Simulation summary

Crystal, Symmetry, System, experimental value, Theory, Remark, Result
one Rh atom on an unsupported 1H-MoS2 monolayer in which a single Mo is replaced with Re, -, at the transition state for passing through, -, r2SCAN+rVV10, -, minimum Rh–Mo separation 2.56 Å; energy penalty for distorting the sheet 6.53 eV
reaction Ru(dmbd)(CO)2* → Ru(dmbd)(CO)* + CO* on Ru(10-15), -, "dmbd: 2,3-dimethylbutadiene", -, r2SCAN+rVV10//rev-vdW-DF2, "the same calculation in rev-vdW-DF2 missed its lab check; a bond is so stretched that an adsorbate may be little more than its pieces; the barrier may be far too high, as the path may not begin at the reactant's lowest pose; the path may not begin at the reactant's pose", "forward barrier Ea,fwd, referenced to the adsorbed reactant 0.55 eV"
wurtzite GaN, P63mc, "Al on Ga's site next to F on N's site, in its lowest form at each charge", -, DD-r2SCAN, not checked against measurements, "Ω_rel at q = 0 3.6 Å³; rate of change of formation energy with (001) in-plane biaxial tensile strain at charge 0 28 meV/%; strain derivative of the defect formation energy for uniaxial stress along [100] (tensile strain positive), charge state 0, minimum over defect orientations -39 meV/%; strain derivative of the defect formation energy for uniaxial stress along [100] (tensile strain positive), charge state 0, maximum over defect orientations 93 meV/%"
zinc-blende InP, -, "vanadium-for-In substitution, neutral, 2 unpaired electrons, 1e20 defects/cm³", -, HSE06 (partly with r2SCAN force constants) + T-matrix and Boltzmann transport, the same calculation in r2SCAN missed its lab check; leaves out scattering by the defect's spin or reorientation, defect contribution to the mean phonon scattering rate at 0.5 THz 0.028 ns⁻¹; defect contribution to the mean phonon scattering rate at 1 THz 0.62 ns⁻¹; defect contribution to the mean phonon scattering rate at 1.5 THz 4.3 ns⁻¹; defect contribution to the mean phonon scattering rate at 2 THz 19 ns⁻¹; defect contribution to the mean phonon scattering rate at 3 THz 76 ns⁻¹
isolated neutral As–Ta atom pair, -, "lowest electronic state found, classical scattering by the repulsive part of the potential, by centre-of-mass energy", -, scalar-relativistic MP2, not checked against measurements, MTCS at 100 eV 4.66 Å²
Mg-doped rutile TiO2 with 1 Mg replacing Ti and 1 O vacancy per 12 formula units, -, "lowest arrangement found, stress-free, space group Pm, the ideal rutile cell's axes a ≤ b, single domain at 0 K and fixed strain", -, r2SCAN+rVV10 with PBEsol's Born charges and ε∞, "this method missed its lab check; a very soft mode makes the permittivity uncertain along one axis; the cell is polar, so this may be a frozen ferroelectric's response; undoped rutile TiO2 comes out much too soft", ⟨εs⟩ 181; a-axis static dielectric constant 108; static permittivity in the b direction 108; static k value in the c direction 327
clean tungsten (110) surface, -, "tricarbonyl(2,3-dimethylbutadiene)ruthenium adsorbed, 1.13 nm² cell", -, transition-state theory on rev-vdW-DF2//r2SCAN+rVV10, this method missed its lab check on desorption, molecular desorption activation energy from the local Arrhenius slope at 250 °C 5.04 eV; log10 k_des (k_des in s⁻¹) for desorption of the intact molecule at 150 °C -38.3; log10 k_des (k_des in s⁻¹) for desorption of the intact molecule at 250 °C -26.8; log10 k_des (k_des in s⁻¹) for desorption of the intact molecule at 350 °C -19.1; log10 k_des (k_des in s⁻¹) for desorption of the intact molecule at 450 °C -13.5
"elementary step Si2Cl6* → SiCl2SiCl3* + Cl* on NiSi(111) (Ni/Si termination, Si precoverage 2.6 nm⁻²)", -, 1.16 nm² cell, -, optB88-vdW//rev-vdW-DF2, not checked against measurements, ΔE_rxn (species adsorbed separately) -0.92 eV
a-HfO2 with an OH site density of 6.7 sites/nm², -, "reaction O-H* + MoO2Cl2 → O-MoO2Cl* + HCl at a full inhibitor layer of butanethiol (bound by BuSH + OH* → C4H9S* + H2O; 3.3 per nm²), 1.19 nm² cell, gas at 10 Pa", -, transition-state theory on rev-vdW-DF2//r2SCAN+rVV10, "not checked against measurements; from a constrained structure, not a true saddle; one patch of a glass that a learned potential made; the top may be a constrained point on the way into the layer; with estimated vibrations", log10(k/s⁻¹) from the adsorbed state at 400 °C 5.7
the aqueous equilibrium [Zn(H2O)6]²⁺ + C2H3O2⁻ ⇌ [Zn(C2H3O2)(H2O)5]⁺ + H2O, -, "ligand, in any protonation state: acetate", -, PBE0-D3(BJ)/SMD//B3LYP-D4 with no outer waters, the same calculation in ωB97M-V/SMD missed its lab check; the method's mean absolute error on like measurements is 8.8 log units, log10 of the association constant at 25 °C 7.4
gas-phase dissociative ionization e⁻ + WOCl4(NHMe2) → WOCl4 + HNMe2⁺ + 2 e⁻, -, -, -, r2SCAN-D4//ωB97X-D3(BJ), not checked against measurements, reaction threshold energy from thermochemistry at 0 K 8.93 eV
monoclinic (P21/c) Hf0.5Zr0.5O2 with Ca on 3.12% of the cation sites and compensating vacancies on 1.56% of the O sites, -, "clamped to the polar phase's (001) plane at -1% biaxial strain, in its own lowest orientation, one quasi-random Zr16Hf15CaO63 cell", -, r2SCAN+rVV10, -, mean net Bader charge of Ca 1.57 e; mean net Bader charge of Hf 2.71 e; mean net Bader charge of Zr 2.68 e; mean net Bader charge of O -1.35 e
shorted metal-ferroelectric-metal structure of Pca2_1 Hf0.5Zr0.5O2(111) with Ru(0001) as top and bottom electrodes, -, "10 cation planes thick, ordered alloy, hcp Ru strained to fit the film, abrupt single-domain model, polarization counted from cubic fluorite, at the interface that the polarization points away from", -, r2SCAN+rVV10, not checked against measurements, "distance between the film's outermost cation plane and the first electrode plane 2.89 Å; buckling of the first electrode layer 0.15 Å; Bader charge summed over the near half of the electrode, per interface area 1.32 e/nm²; average net charge on the film's outermost oxygen atoms from Bader analysis -1.24 e; maximum vertical offset Δz of the film's O from its outermost cations (positive toward the electrode) 0.98 Å"
2-atom Ir cluster on β-Si3N4(0001) with 6.0 Si-H and 6.0 NH per nm², -, "lowest form found, including any reaction with the surface", -, HSE06+D3(BJ)//r2SCAN+rVV10, "the same calculation in r2SCAN+rVV10 missed its lab check; it reacts with the surface, and a lower structure may well be missing", "energy gain per atom on clustering of isolated adatoms (positive if clustering is favorable) 0.89 eV; per-atom atomisation energy of the adsorbed cluster into gas-phase atoms, leaving the clean slab 4.87 eV"
•Si≡O_3 centre near the polar-face 4H-SiC/SiO2 interface, -, "4.6 Å into the amorphous SiO2 from interface 1, the Si face, (0001), of 4H-SiC against SiO2, total charge +1, reaction: Si-H + H on an anion → bare Si + H2", -, HISS, one path at one site in one model; the bonds that change differ from those named; the same calculation in HSE06 missed its lab check, "energy of the initial state relative to the neutral dangling bond alone, H2 in the gas and a hole at the valence edge of 4H-SiC -2.89 eV; energy of the transition state relative to the neutral dangling bond alone, H2 in the gas and a hole at the valence edge of 4H-SiC -1.61 eV; energy of the final state relative to the neutral dangling bond alone, H2 in the gas and a hole at the valence edge of 4H-SiC -2.42 eV"
monoclinic ZrO2, P2_1/c, "Cr-for-Zr substitution (Cr_Zr), net spin 0 μB at charge +2 and 1 μB at charge +1", -, DD-r2SCAN + one-dimensional multiphonon theory with HSE06 coupling, "the same atoms are lower as another defect; the spin is unsure; a lower electronic state was found; the host also self-traps holes; such values missed their lab check badly, and real capture can be far faster", "direct non-radiative multiphonon capture cross-section for holes at 300 K, defect initially in charge state +1 2.5e-19 cm²"
non-crystalline In-Zn oxide of metal composition In:Zn = 1:3, -, "In atom (bonded to 6 O; 3.00 Å from the defect) at interstitial H (charge -1; as a hydroxyl; nearest metals In at 2.4 Å, Zn at 2.5 Å, Zn at 2.6 Å, Zn at 2.8 Å and Zn at 2.9 Å)", -, r2SCAN, "not checked against measurements; a learned potential made the glass; it may ionize in a larger cell; metals trap two of the electrons, and in HSE06 such forms are almost never as stable as charge +1; includes a lasting rearrangement of the glass; without the cell's charged background, about 0.2 eV higher per unit of positive charge; with the core hole its sign may differ", "initial-state In 1s core-level binding energy shift relative to the In average in the defect-free film 0.56 eV; initial-state contribution to the In 1s binding energy shift, referenced to the same atom with no defect present 0.21 eV"
"bare buckled-dimer Si(100), p(2×2) cell, following chlorine adsorption to 8.5 × 10¹⁴ cm⁻²", -, 1.18 nm² cell, -, HSE06//r2SCAN+rVV10, "a rebuilt layer, which a real surface needn't reach; r2SCAN+rVV10 missed its lab check on level shifts", surface-modification-induced change in vacuum level relative to the electrostatic potential at the slab center 0.71 eV
"InGaZnO4 (amorphous, low density, 4.75 g/cm³)", -, "Zn atom (bonded to 4 O at 1.90 to 2.07 Å), defect-free, quenched sample 8", -, LAK on r2SCAN geometries, such values missed their lab check; a learned potential made the glass, ⁶⁷Zn NMR quadrupolar coupling parameter C_Q 21.6 MHz
a-Al2O3 with an OH site density of 7.2 sites/nm², -, "reaction C3H9Si* + H2 → C3H10Si + H* at a full inhibitor layer of (diethylamino)trimethylsilane (bound by SiMe3(NEt2) + H* → SiC3H9* + C4H11N; 2.7 per nm²), 1.11 nm² cell", -, optB88-vdW//r2SCAN+rVV10, r2SCAN+rVV10 missed its lab check on layers' densities and losses; one patch of a glass that a learned potential made; the slab has a lower form, "activation barrier relative to the adsorbed state 2.27 eV; transition-state energy referenced to the reactants at infinite separation 2.19 eV; reaction energy from the separated reactants to the adsorbed products 1.05 eV; reaction energy including product desorption, relative to the separated reactants 1.52 eV; desorption energy E_des of the gas-phase product 0.47 eV"
C15 NaPt2, -, r2SCAN structure, -, PBEsol + Boltzmann transport with a constant mean free path, the same calculation in r2SCAN missed its lab check, 1/(e·abs(mean RH)) at 295 K 3.55 ×10²² cm⁻³; Hall mobility μH at 295 K per nanometer of mean free path 1.33 cm2/V·s
zinc-blende GaAs, F-43m, "Ti-for-Ga substitution (Ti_Ga), in its lowest form at each charge", "GaAs (F-43m): defect level above the valence band = 1.29 eV (for Ti, acceptor (-/0), substitutional on cation site)", HSE06, -, "(0/-) acceptor level above the valence band 1.15 eV; dε(0/-1)/dP, referenced to the VBM 12 meV/GPa; ∂(E_CBM − ε(0/-1))/∂P 105 meV/GPa"
amorphous Hf2Si2O5N2, -, "reaction Hf-O + H2O → Hf-OH + H-O of one molecule with one Hf-O bond, at one 2.21 Å bond picked for a low transition state, with the attacked Hf bonded to 6 O, and the leaving O to 3 Hf at angles of 99° and 137° to the bond", -, r2SCAN on r2SCAN+rVV10 geometries, not checked against measurements; a learned potential made the glass; other bonds change too; the search is unsure in glasses with a metal, pre-reactive complex energy relative to the separated reactants (free molecule and empty glass) -1.55 eV
gas-phase dissociative ionization e⁻ + NEt → CH3CHN⁺ (rearranged) + H + 2 e⁻, -, parent molecule: ethylnitrene, -, PBE0-D3(BJ)//ωB97X-D3(BJ), not checked against measurements, reaction threshold energy from thermochemistry at 0 K 7.87 eV
the gas-phase ion-pair formation e⁻ + GeMe3(vinyl) → GeMe3⁺ + C2H3⁻ + e⁻, -, -, -, ωB97M-V//ωB97X-D3(BJ), not checked against measurements, reaction threshold energy from thermochemistry at 0 K 9.31 eV
"amorphous mixed oxide of indium, gallium and zinc in the atomic proportions 10:1:1", -, "O atom (bonded to 3 In and 1 Ga; 2.92 Å from the defect) at an O vacancy holding one H (charge +1; as H on metal; the missing O was bonded to 4 In; nearest metals In at 2.0 Å, In at 2.3 Å, In at 2.6 Å, In at 2.7 Å and Ga at 3.4 Å)", -, LAK on r2SCAN geometries, "such values missed their lab check; a learned potential made the glass; the sign means little, as η is near 1", ¹⁷O quadrupolar coupling constant C_Q -0.59 MHz
SiO2/Si(001), -, "Si dangling bond (backed by three Si, a model of the Pb1 centre) with added S near the interface, 0.7 Å into the Si from interface 2", -, r2SCAN, "one site in one model; the site was built around H, so may be tight; a lower structure may be missing; not checked against measurements", "detachment energy of sulfur as a free atom, with the charge state staying at -1 3.80 eV; binding energy relative to an isolated S atom with the Fermi level at Si midgap (positive = bound) 3.49 eV; binding energy relative to an isolated S atom with the Fermi level at the Si conduction band minimum (positive = bound) 3.80 eV"
nitrogen substituting for oxygen in amorphous gallium zinc oxide with Ga:Zn = 1:2, -, "at an O site originally bonded to Zn at 1.90 Å, Zn at 1.92 Å, Zn at 1.95 Å, Zn at 2.04 Å, Fermi level at the conduction band minimum, against ½N2 and ½O2", -, HSE06, "a learned potential made the glass; not checked against measurements, and a related check on crystals missed; one site in one model", E^f (q = +1) 6.38 eV; E^f (q = -1) 3.64 eV
the gas-phase reaction BH2Me → BHMe + H, -, -, -, PBE0-D3(BJ), -, B-H bond distance to the departing ligand in the reactant complex 1.198 Å; total Wiberg-Mayer bond order to the leaving ligand 0.98; relaxed bond stiffness (inverse compliance) of the bond being cleaved 368 N/m; QTAIM charge of the leaving ligand in the reactant -0.64 e; electronic dissociation energy with fragments kept at their geometries in the reactant 445 kJ mol⁻¹
layered hexagonal (held flat) AlN with Mg on 25% of the cation sites and Ta on 12.5% of the cation sites, -, "stress-free, one quasi-random Al30Mg12Ta6N48 cell", -, HSE06 on r2SCAN+rVV10 geometries, this method missed its lab check, calculated band gap Eg (counting any defect levels) 1.99 eV
gaseous Zn(NEtMe)⁺, -, "triplet, cation of: (ethylmethylamido)zinc", -, ωB97X-D3(BJ), the ion is at best metastable, Zn partial atomic charge (Hirshfeld) 0.55 e; NMeEt ligand charge (Hirshfeld) 0.45 e; unpaired spin population on zinc from Hirshfeld analysis 0.88; Hirshfeld spin on the ethylmethylamide ligand 1.12
gas-phase dissociation GaMe2(vinyl)⁺ → GaMe2 + C2H3⁺, -, -, -, ωB97M-V//ωB97X-D3(BJ), not checked against measurements, dissociation energy D_0 3.42 eV